First-principles data

* VMo, (001) film, about 12 Å thick ({100} on the underlying cubic axes): PBEsol+SOC DOS within ~0.2 eV of E_F 1.271 states/eV per atom